[DFT-PBEsol] In3BP4 (Pmm2): compression modulus = 77 GPa
[DFT-PBEsol] SbInS3 (No. 161): effective mass of electrons = 3.42 m0